First-principles data

We ran transition-state theory on rev-vdW-DF2//r2SCAN+rVV10 on the reaction [C5H4N]* + Ru(tmm)(CO)3 → [C5H4N]Ru(tmm)(CO)2* + CO (Ru(tmm)(CO)3 = tricarbonyl(trimethylenemethane)ruthenium) at a full inhibitor layer of pyridine (bound by pyridine → C5H4N* + ½ H2; 4.6 per nm²) on clean Mo(110) (lateral cell area 1.54 nm², under 10 Pa of gas) (remark: not checked against measurements; from a constrained structure, not a true saddle; with estimated vibrations) and found that its lg(k/s⁻¹) for the reaction starting from the adsorbed state, 250 °C is -32.2.
We ran transition-state theory on optB88-vdW//r2SCAN+rVV10 on the reaction [C2H3O2]* + HfCp2Cl2 → Cl* + [C2H3O2]Hf(C5H5)2Cl (HfCp2Cl2 = dichlorobis(cyclopentadienyl)hafnium) at a full inhibitor layer of acetic acid (bound by AcOH + OH* → C2H3O2* + H2O; 3.4 per nm²), less one molecule per cell, on amorphous SiO2 with 4.1 OH per nm² (1.45 nm² cell, gas at 10 Pa) (remark: not checked against measurements; one patch of a glass that a learned potential made; the slab has a lower form; with estimated vibrations) and found that its lg(k/s⁻¹) for the reaction starting from the adsorbed state, 250 °C is -10.7.
We ran transition-state theory on rev-vdW-DF2//r2SCAN+rVV10 on the reaction HCOOH → O2CH* + H* (by O-H scission, opening one of the surface's Si-N bonds) on amorphous Si3N4 with 4.3 NH2 and 4.3 NH per nm² (1.16 nm² cell, gas at 10 Pa) (remark: this method missed its lab check on sticking probabilities; its edge-sharing tetrahedra may be unusually reactive; one patch of a glass that a learned potential made; the saddle may be that of another motion; the slab has a lower form; with estimated vibrations) and found that its lg(k/s⁻¹) for the reaction starting from the adsorbed state, 250 °C is 9.5.
We ran transition-state theory on optB88-vdW//r2SCAN+rVV10 on the reaction O-H* + HfCp2Me2 → O-Hf(C5H5)Me2* + CpH (HfCp2Me2 = bis(cyclopentadienyl)dimethylhafnium) at a full inhibitor layer of aniline (bound by aniline + OH* → C6H6N* + H2O; 4.2 per nm²), less one molecule per cell, on amorphous HfO2 with 6.7 OH per nm² (1.19 nm² cell, gas at 10 Pa) (remark: not checked against measurements; a surface atom is drawn up, over an unknown barrier; an unconfirmed saddle; one patch of a glass that a learned potential made; with estimated vibrations) and found that its lg(k/s⁻¹) for the reaction starting from the adsorbed state, 250 °C is -12.4.
When the reaction O-H* + Ru(tmm)(CO)3 → O-Ru(CO)3(tmm·H)* (Ru(tmm)(CO)3 = tricarbonyl(trimethylenemethane)ruthenium) at a full inhibitor layer of butanal (bound by butanal + H* → C4H9O*; 3.0 per nm²) on m-ZrO2(-111) hydroxylated with 4.5 bridging OH nm⁻² (lateral cell area 1.33 nm², under 10 Pa of gas) is calculated with transition-state theory on ωB97M-V//r2SCAN+rVV10 (remark: not checked against measurements; from a constrained structure, not a true saddle; the true top may be higher; with estimated vibrations), the lg(k/s⁻¹) for the reaction starting from the adsorbed state, 250 °C is -3.3.
When the reaction RuCpEt(CO)2 → Ru(C5H5)Et(CO)* + CO (RuCpEt(CO)2 = dicarbonyl(cyclopentadienyl)(ethyl)ruthenium) on Cu2O(100) with 5.6 bridging OH per nm² (a model of copper's native oxide) (1.43 nm² cell, gas at 10 Pa) is calculated with transition-state theory on optB88-vdW//r2SCAN+rVV10 (remark: r2SCAN+rVV10 missed its lab check on sticking probabilities; a lower path may exist; with estimated vibrations), the lg(k/s⁻¹) for the reaction starting from the adsorbed state, 250 °C is -3.8.
When the reaction MoCl5 → MoCl4* + Cl* at a full inhibitor layer of bis(dimethylamino)dimethylsilane (bound by SiMe2(NMe2)2 + 2 H* → SiC4H13N* + C2H7N; 2.0 per nm²), less one molecule per cell, on amorphous WO3 with an OH density of 4.1 nm⁻², as a model of native W oxide (lateral cell area 1.46 nm², under 10 Pa of gas) is calculated with transition-state theory on optB88-vdW//r2SCAN+rVV10 (remark: not checked against measurements; an unconfirmed saddle; one patch of a glass that a learned potential made; with estimated vibrations), the lg(k/s⁻¹) for the reaction starting from the adsorbed state, 400 °C is 5.7.
When the reaction AlMe3 → C3H8Al* + H* (by C-H scission; AlMe3 = trimethylaluminium) at a full inhibitor layer of butanethiol (bound by BuSH → C4H9S* + ½ H2; 5.7 per nm²) on bare Ru(0001) (1.57 nm² cell, gas at 10 Pa) is calculated with transition-state theory on rev-vdW-DF2//r2SCAN+rVV10 (remark: not checked against measurements; a higher saddle may lie on the way; from a constrained structure, not a true saddle; other bonds change too; the inhibitors move aside, over an unknown barrier; the top may be a constrained point on the way into the layer; with estimated vibrations), the lg(k/s⁻¹) for the reaction starting from the adsorbed state, 250 °C is -15.4.
We ran transition-state theory on HSE06-D3(BJ)//r2SCAN+rVV10 on the reaction O-H* + Ru(tmm)(CO)3 → O-Ru(CO)3(tmm·H)* (Ru(tmm)(CO)3 = tricarbonyl(trimethylenemethane)ruthenium) at a full inhibitor layer of (dimethylamino)trimethylsilane (bound by SiMe3(NMe2) + H* → SiC3H9* + C2H7N; 3.4 per nm²), less one molecule per cell, on non-crystalline InGaZnO4 with 6.9 surface OH groups per square nanometer (lateral cell area 1.16 nm², under 10 Pa of gas) (remark: not checked against measurements; from a constrained structure, not a true saddle; one patch of a glass that a learned potential made; the slab has a lower form; the true top may be higher; with estimated vibrations) and found that its lg(k/s⁻¹) for the reaction starting from the adsorbed state, 250 °C is -6.1.
We ran transition-state theory on HSE06-D3(BJ)//r2SCAN+rVV10 on the reaction [C5H7O2]* + Mo(NtBu)2(NMe2)2 → NMe2* + [C5H7O2]Mo(NtBu)2(NMe2) (Mo(NtBu)2(NMe2)2 = bis(tert-butylimido)bis(dimethylamido)molybdenum) at a full inhibitor layer of acetylacetone (enol) (bound by Hacac + OH* → C5H7O2* + H2O; 3.6 per nm²) on non-crystalline Al2O3 with 7.2 surface OH groups per square nanometer (lateral cell area 1.11 nm², under 10 Pa of gas) (remark: not checked against measurements; a lower path may exist; crowded by its periodic images; from a constrained structure, not a true saddle; one patch of a glass that a learned potential made; the slab has a lower form; with estimated vibrations) and found that its lg(k/s⁻¹) for the reaction starting from the adsorbed state, 250 °C is -52.7.
We ran transition-state theory on optB88-vdW//r2SCAN+rVV10 on the reaction [C4H4N]* + Hf(NMe2)4 → NMe2* + [C4H4N]Hf(NMe2)3* (Hf(NMe2)4 = tetrakis(dimethylamido)hafnium) at a full inhibitor layer of pyrrole (bound by pyrrole → C4H4N* + ½ H2; 4.0 per nm²) on clean Cu(111) (lateral cell area 1.48 nm², under 10 Pa of gas) (remark: not checked against measurements; with estimated vibrations) and found that its lg(k/s⁻¹) for the reaction starting from the adsorbed state, 250 °C is -7.2.
When the reaction AcOH → C2H3O2* + H* (AcOH = acetic acid) on AlN(0001) with 0.75 ML NH2 + 0.25 ML NH3 on the surface Al atoms (lateral cell area 1.00 nm², under 10 Pa of gas) is calculated with transition-state theory on optB88-vdW//r2SCAN+rVV10 (remark: r2SCAN+rVV10 missed its lab check on sticking probabilities; the polar slab has an unscreened field), the lg(k/s⁻¹) for the reaction starting from the adsorbed state, 250 °C is 12.4, the log10 of the reverse rate constant in s⁻¹ at 250 °C is 11.1 and the log10 of forward reaction events per site per second at 250 °C, disregarding the reverse reaction is 4.4.
When the reaction Ru(tmm)(CO)3 → Ru(tmm)(CO)2* + CO (Ru(tmm)(CO)3 = tricarbonyl(trimethylenemethane)ruthenium) at a full inhibitor layer of butylphosphonic acid (bound by BuPO3H2 + OH* → PC4H10O3* + H2O; 3.4 per nm²) on amorphous TiO2 with 4.1 OH per nm² (1.46 nm² cell, gas at 10 Pa) is calculated with transition-state theory on optB88-vdW//r2SCAN+rVV10 (remark: not checked against measurements; one patch of a glass that a learned potential made; with estimated vibrations), the lg(k/s⁻¹) for the reaction starting from the adsorbed state, 250 °C is -9.5.
When the reaction Si-H* + Hf(NMe2)4 → Si-NMe2* + HfH(NMe2)3 (Hf(NMe2)4 = tetrakis(dimethylamido)hafnium) at a full inhibitor layer of butylphosphonic acid (bound by BuPO3H2 + H* → PC4H10O3* + H2; 5.1 per nm²) on Si(100) (2×1) reconstructed surface with every dimer atom capped by one H (lateral cell area 1.18 nm², under 10 Pa of gas) is calculated with transition-state theory on HSE06-D3(BJ)//r2SCAN+rVV10 (remark: not checked against measurements; a surface atom is drawn up, over an unknown barrier; from a constrained structure, not a true saddle; other bonds change too; with estimated vibrations), the lg(k/s⁻¹) for the reaction starting from the adsorbed state, 250 °C is -51.1.
When the reaction Ru(EtCp)2 → Ru(EtCp)* + EtCp* (Ru(EtCp)2 = bis(ethylcyclopentadienyl)ruthenium) at a full inhibitor layer of butanethiol (bound by BuSH → C4H9* + S* + ½ H2; 2.7 per nm²) on clean W(110) (lateral cell area 1.48 nm², under 10 Pa of gas) is calculated with transition-state theory on optB88-vdW//r2SCAN+rVV10 (remark: not checked against measurements; a structure isn't fully relaxed; from a constrained structure, not a true saddle; the inhibitors move aside, over an unknown barrier; with estimated vibrations), the lg(k/s⁻¹) for the reaction starting from the adsorbed state, 250 °C is -25.9.
We ran transition-state theory on rev-vdW-DF2//r2SCAN+rVV10 on the reaction Ru(dmbd)(CO)3 → RuC9H10O3* (in which its C bonds to the surface's N; Ru(dmbd)(CO)3 = tricarbonyl(2,3-dimethylbutadiene)ruthenium) on bare TiN(100) surface (lateral cell area 1.16 nm², under 10 Pa of gas) (remark: this method missed its lab check on sticking probabilities) and found that its lg(k/s⁻¹) for the reaction starting from the adsorbed state, 250 °C is 7.0.